Computed values

We ran r2SCAN on a neutral nitrogen monovacancy (site 1 of 3) in Al2 In1 N3 (Cc) (calculated in a cell of 36 atoms) and found that its maximum change in position of a host atom is 0.277 Å.